Computed values

Crystal  Space group  Case  Method  Mean atomic volume [Å3/atom]
Zr2PtNiSi4  Pm  -1.5% biaxial strain in the (100) plane  r2SCAN meta-GGA  15.6